Computed values

formula & symmetry & case & theory & remark & result \\
\hline
Ti$_4$WGe$_3$ & I4/mcm, #140 & - & HSE06 hybrid DFT & - & DOS within ~0.4 eV of E$_F$ 0.430 states/eV per atom \\
Ac$_4$O$_4$Br$_3$Cl & I4mm, #107 & - & DFT-LDA & doubtful: it includes the strain energy of another functional's geometry & enthalpy of formation -3.39 eV/atom \\
NdH2O2Cl & P21/m & - & r2SCAN meta-GGA & - & largest local magnetic moment (spin contribution) 2.673 μ_B \\
Sn$_4$GeS$_5$Se$_5$ & Cm, #8 & two-dimensional crystal, 1 layer & PBEsol+D3(BJ) & - & computed band gap 0.73 eV \\
TiNb$_3$Ga$_2$ & - & (010) slab, about 13 Å thick (on the ordered crystal's own axes), with Al for the outermost Ga & DFT (PBEsol) & - & computed band gap 0.00 eV \\
Ti$_5$Co$_3$ & P4/mmm, #123 & - & SOGGA & doubtful: the run may have ended in a false, metastable or unconverged electronic or spin state & DOS within ~0.4 eV of E$_F$ 1.134 states/eV per atom; largest local magnetic moment (spin contribution) 0.005 μ_B \\
Sn$_5$Ge$_9$Si$_2$ & Cm, #8 & point defect Sn$_{\mathrm{Ge}}^{×}$ (site 7 of 9), 48-atom cell, from the pure elements & r2SCAN+D3(BJ) & - & defect formation energy -0.02 eV \\
A15 Mo$_3$Pt & - & - & r2SCAN meta-GGA & - & DOS within ~0.4 eV of E$_F$ 0.970 states/eV per atom \\
LaCo$_2$Zn$_5$ (010) & Immm, #71 & 10.8 Å film & DFT (PBEsol) & - & surface formation energy 1.33 J/m^2 \\
Sr$_8$Ca (110) & I4/mmm, #139 & 17.6 Å film & r2SCAN+rVV10 & - & vacuum work function 2.62 eV \\
Pd$_3$Ni$_7$ (110) & C2/m, #12 & 10.4 Å film & r2SCAN meta-GGA & - & net spin moment 0.68 μB per atom \\
Ba2SrInO & P4/mmm & neutral Ba vacancy, 40-atom cell & r2SCAN meta-GGA & - & DOS within ~0.4 eV of E$_F$ 0.645 states/eV per atom \\
Mg$_5$Ag$_6$Al & C2/m, #12 & point defect Ga$_{\mathrm{Mg}}$ (site 3 of 3), 1 in 10 & r2SCAN meta-GGA & - & DOS within ~0.4 eV of E$_F$ 0.253 states/eV per atom \\
Ga$_7$AlSe$_6$S$_2$ & P3m1, #156 & point defect V$_{\mathrm{Ga}}^{×}$ (site 4 of 7), 48-atom cell, from the pure elements & mBEEF & doubtful: it includes the strain energy of another functional's geometry & defect formation energy 2.87 eV \\
LuScO3 & Pnma & (100) surface, 5.6 Å film & DFT (PBEsol) & - & surface formation energy 1.41 J/m^2 \\
RuZn$_2$Si (10$\bar{1}$0) & P6$_3$/mmc, #194 & 3.4 Å film & DFT (PBEsol) & - & surface formation energy 1.81 J/m^2 \\
full-Heusler MnPd$_2$Sn (110) & - & 6.7 Å film & r2SCAN meta-GGA & - & mean nearest-neighbour distance 2.701 Å; film thickness (nucleus to nucleus) 4.791 Å; minimum nearest-neighbour distance 2.637 Å \\
Mg$_9$La$_{16}$Y$_2$ & C2/m, #12 & close pair & r2SCAN meta-GGA & - & minimum distance between the two yttrium atoms 3.758 Å \\
PtNb$_2$S$_6$ & - & point defect V$_{\mathrm{S}}^{×}$ (site 1 of 3) in a sheet, 27-atom cell, from the pure elements & HSE06 hybrid DFT & doubtful: it includes the strain energy of another functional's geometry & defect formation energy 2.62 eV \\
La2AuGe & - & (110) film, about 10 Å thick (on the ordered crystal's own axes), with Y for the outermost La & HSE06 hybrid DFT & - & vacuum work function 3.43 eV \\
LaPd$_8$In$_2$ (010) & P$\bar{1}$, #2 & 12.3 Å film & AM05 & - & DOS within ~0.2 eV of E$_F$ 0.422 states/eV per atom \\
Mg2TiIr5B2 & P4/mbm & Pt substituting for Ir (4-fold site), 1 in 20 & r2SCAN meta-GGA & - & DOS within ~0.4 eV of E$_F$ 0.197 states/eV per atom \\
Ru$_5$Ir & P$\bar{6}$2m, #189 & - & DFT (PBEsol) & - & enthalpy of formation -0.04 eV/atom \\
AuAg$_6$In$_2$ & C2/m, #12 & point defect V$_{\mathrm{In}}^{×}$, 36-atom cell, from the pure elements & SOGGA & doubtful: it includes the strain energy of another functional's geometry & defect formation energy 1.80 eV \\